Calculated properties

BLYP gives Pb5SSeTe3 (I4mm) (uniaxial strain ∥ [001]: +1.6%) a volume of 37.3 A^3/atom.